First-principles data

Q: What does transition-state theory on r2SCAN+rVV10 give for MoOF4 adsorbed on a full inhibitor layer of aniline (bound by aniline → C6H6N* + ½ H2; 2.0 per nm²) on W(110) (clean surface) (cell footprint 1.48 nm²) (remark: not checked against measurements; with estimated vibrations)?
A: The Arrhenius activation energy of molecular desorption (400 °C) is 4.48 eV, the log10 of the prefactor of molecular desorption in s⁻¹ (400 °C) is 18.5, the log10 of the rate constant of molecular desorption in s⁻¹ (250 °C) is -24.7, the log10 of the rate constant of molecular desorption in s⁻¹ (400 °C) is -15.0 and the log10 of the rate constant of molecular desorption in s⁻¹ (550 °C) is -8.9.

Q: What does transition-state theory on optB88-vdW//r2SCAN+rVV10 give for PCl3 adsorbed on a-HfO2 slab with 6.7 surface OH per nm² (cell footprint 1.19 nm²) (remark: not checked against measurements; one patch of a glass that a learned potential made)?
A: The Arrhenius activation energy of molecular desorption (250 °C) is 0.76 eV, the log10 of the rate constant of molecular desorption in s⁻¹ (150 °C) is 7.2, the log10 of the rate constant of molecular desorption in s⁻¹ (250 °C) is 9.0, the log10 of the rate constant of molecular desorption in s⁻¹ (350 °C) is 10.1 and the log10 of the rate constant of molecular desorption in s⁻¹ (450 °C) is 10.9.

Task: estimate the transition-state theory on HSE06-D3(BJ)//r2SCAN+rVV10 result for dicarbonyl(methylcyclopentadienyl)(nitrosyl)molybdenum adsorbed on a full inhibitor layer of acetic acid (bound by AcOH + NH2* → C2H3O2* + NH3; 4.3 per nm²), less one molecule per cell, on amorphous Si3N4 with 4.3 NH2 and 4.3 NH per 100 Å² of surface (cell footprint 1.16 nm²) (remark: not checked against measurements; one patch of a glass that a learned potential made; the slab has a lower form; with estimated vibrations).
Answer: Arrhenius activation energy of molecular desorption (250 °C) 0.78 eV, log10 of the rate constant of molecular desorption in s⁻¹ (150 °C) 8.6, log10 of the rate constant of molecular desorption in s⁻¹ (250 °C) 10.4 and log10 of the rate constant of molecular desorption in s⁻¹ (350 °C) 11.6

Q: What does transition-state theory on r2SCAN+rVV10 give for bis(ethylcyclopentadienyl)ruthenium adsorbed on a full inhibitor layer of pentanenitrile (bound by BuCN → C5H8N* + ½ H2; 2.5 per nm²) on Ru(0001) (clean surface) (cell footprint 1.57 nm²) (remark: not checked against measurements; with estimated vibrations)?
A: The Arrhenius activation energy of molecular desorption (250 °C) is 0.84 eV, the log10 of the prefactor of molecular desorption in s⁻¹ (250 °C) is 18.2, the log10 of the rate constant of molecular desorption in s⁻¹ (150 °C) is 8.2, the log10 of the rate constant of molecular desorption in s⁻¹ (250 °C) is 10.2 and the log10 of the rate constant of molecular desorption in s⁻¹ (350 °C) is 11.5.

Q: What does transition-state theory on optB88-vdW//r2SCAN+rVV10 give for trichloro(cyclopentadienyl)hafnium adsorbed on a full inhibitor layer of bis(dimethylamino)dimethylsilane (bound by SiMe2(NMe2)2 + H* → SiC4H12N* + C2H7N; 2.1 per nm²) on a-SiO2 slab with 4.1 surface OH per nm² (cell footprint 1.45 nm²) (remark: not checked against measurements; one patch of a glass that a learned potential made; the slab has a lower form; with estimated vibrations)?
A: The Arrhenius activation energy of molecular desorption (250 °C) is 0.89 eV, the log10 of the rate constant of molecular desorption in s⁻¹ (150 °C) is 7.2, the log10 of the rate constant of molecular desorption in s⁻¹ (250 °C) is 9.2 and the log10 of the rate constant of molecular desorption in s⁻¹ (350 °C) is 10.6.

Task: estimate the transition-state theory on rev-vdW-DF2//r2SCAN+rVV10 result for bis(acetylacetonato)dioxomolybdenum adsorbed on a full inhibitor layer of aniline (bound by aniline → C6H6N* + ½ H2; 2.6 per nm²) on Mo(110) (clean surface) (cell footprint 1.54 nm²) (remark: not checked against measurements; with estimated vibrations).
Answer: Arrhenius activation energy of molecular desorption (250 °C) 0.91 eV, log10 of the rate constant of molecular desorption in s⁻¹ (150 °C) 7.7, log10 of the rate constant of molecular desorption in s⁻¹ (250 °C) 9.8 and log10 of the rate constant of molecular desorption in s⁻¹ (350 °C) 11.2

Q: What does transition-state theory on HSE06-D3(BJ)//r2SCAN+rVV10 give for MoCl5 adsorbed on a full inhibitor layer of butanethiol (bound by BuSH + OH* → C4H9S* + H2O; 4.1 per nm²) on amorphous MoO3 surface bearing 4.1 OH groups per square nanometer, a model of the native oxide on Mo metal (cell footprint 1.46 nm²) (remark: not checked against measurements; one patch of a glass that a learned potential made; with estimated vibrations)?
A: The Arrhenius activation energy of molecular desorption (400 °C) is 0.75 eV, the log10 of the rate constant of molecular desorption in s⁻¹ (250 °C) is 9.3, the log10 of the rate constant of molecular desorption in s⁻¹ (400 °C) is 10.9 and the log10 of the rate constant of molecular desorption in s⁻¹ (550 °C) is 11.9.

Task: estimate the transition-state theory on optB88-vdW//r2SCAN+rVV10 result for MoO2Cl2 adsorbed on a full inhibitor layer of aniline (bound by aniline → C6H6N* + ½ H2; 2.0 per nm²) on Co(0001) (clean surface) (cell footprint 1.47 nm²) (remark: not checked against measurements; the inhibitors move aside, over an unknown barrier; with estimated vibrations).
Answer: Arrhenius activation energy of molecular desorption (400 °C) 1.23 eV, log10 of the rate constant of molecular desorption in s⁻¹ (250 °C) 5.3, log10 of the rate constant of molecular desorption in s⁻¹ (400 °C) 8.0 and log10 of the rate constant of molecular desorption in s⁻¹ (550 °C) 9.6

Q: What does transition-state theory on ωB97M-V//r2SCAN+rVV10 give for hexafluoroacetylacetone (enol) adsorbed on amorphous Al2O3 with 7.2 OH per nm² (1.11 nm² cell) (remark: not checked against measurements; one patch of a glass that a learned potential made; the slab has a lower form)?
A: The Arrhenius activation energy of molecular desorption (250 °C) is 1.22 eV, the log10 of the rate constant of molecular desorption in s⁻¹ (150 °C) is 4.5, the log10 of the rate constant of molecular desorption in s⁻¹ (250 °C) is 7.3, the log10 of the rate constant of molecular desorption in s⁻¹ (350 °C) is 9.2 and the log10 of the rate constant of molecular desorption in s⁻¹ (450 °C) is 10.5.

Q: What does transition-state theory on r2SCAN+rVV10 give for MoO2Br2 adsorbed on a full inhibitor layer of acetylacetone (enol) (bound by Hacac → C5H7O2* + ½ H2; 3.4 per nm²) on TiN(100) (clean surface) (cell footprint 1.78 nm²) (remark: not checked against measurements; its electronic state is in doubt; the adsorbed precursor is ionized, so this holds only at about one per cell; with estimated vibrations)?
A: The Arrhenius activation energy of molecular desorption (400 °C) is 1.02 eV, the log10 of the prefactor of molecular desorption in s⁻¹ (400 °C) is 17.0, the log10 of the rate constant of molecular desorption in s⁻¹ (250 °C) is 7.2, the log10 of the rate constant of molecular desorption in s⁻¹ (400 °C) is 9.4 and the log10 of the rate constant of molecular desorption in s⁻¹ (550 °C) is 10.7.

Task: estimate the transition-state theory on optB88-vdW//r2SCAN+rVV10 result for tetrakis(dimethylamido)hafnium adsorbed on a full inhibitor layer of bis(dimethylamino)dimethylsilane (bound by SiMe2(NMe2)2 + H* → SiC4H12N* + C2H7N; 1.4 per nm²), less one molecule per cell, on Cu2O(100) with bridging OH at an areal density of 5.6/nm², standing in for copper's native oxide (cell footprint 1.43 nm²) (remark: not checked against measurements; with estimated vibrations).
Answer: Arrhenius activation energy of molecular desorption (250 °C) 1.49 eV, log10 of the rate constant of molecular desorption in s⁻¹ (150 °C) 4.5, log10 of the rate constant of molecular desorption in s⁻¹ (250 °C) 7.9 and log10 of the rate constant of molecular desorption in s⁻¹ (350 °C) 10.2

Task: estimate the transition-state theory on rev-vdW-DF2//r2SCAN+rVV10 result for H2 adsorbed on a full inhibitor layer of butylphosphonic acid (bound by BuPO3H2 + OH* → PC4H10O3* + H2O; 4.7 per nm²) on a-Ta2O5 slab with 4.7 surface OH per nm² (cell footprint 1.27 nm²) (remark: r2SCAN+rVV10 missed its lab check on layers' densities and losses; one patch of a glass that a learned potential made; the reference surface relaxed to a lower form; the slab has a lower form).
Answer: Arrhenius activation energy of molecular desorption (250 °C) 0.05 eV, log10 of the rate constant of molecular desorption in s⁻¹ (150 °C) 12.8, log10 of the rate constant of molecular desorption in s⁻¹ (250 °C) 12.9, log10 of the rate constant of molecular desorption in s⁻¹ (350 °C) 13.0 and log10 of the rate constant of molecular desorption in s⁻¹ (450 °C) 13.0

Task: estimate the transition-state theory on r2SCAN+rVV10 result for bis(ethylcyclopentadienyl)ruthenium adsorbed on bare Cu(111) (0.88 nm² cell).
Answer: Arrhenius activation energy of molecular desorption (250 °C) 1.06 eV, log10 of the prefactor of molecular desorption in s⁻¹ (250 °C) 16.8, log10 of the rate constant of molecular desorption in s⁻¹ (150 °C) 4.1, log10 of the rate constant of molecular desorption in s⁻¹ (250 °C) 6.6, log10 of the rate constant of molecular desorption in s⁻¹ (350 °C) 8.2 and log10 of the rate constant of molecular desorption in s⁻¹ (450 °C) 9.3

Q: What does transition-state theory on r2SCAN+rVV10 give for dimethylbis(methylcyclopentadienyl)hafnium adsorbed on bare Pt(111) (1.07 nm² cell) (remark: a lower, reacted state exists; its electronic state is in doubt)?
A: The Arrhenius activation energy of molecular desorption (250 °C) is 2.23 eV, the log10 of the prefactor of molecular desorption in s⁻¹ (250 °C) is 19.8, the log10 of the rate constant of molecular desorption in s⁻¹ (150 °C) is -6.8, the log10 of the rate constant of molecular desorption in s⁻¹ (250 °C) is -1.7, the log10 of the rate constant of molecular desorption in s⁻¹ (350 °C) is 1.8 and the log10 of the rate constant of molecular desorption in s⁻¹ (450 °C) is 4.2.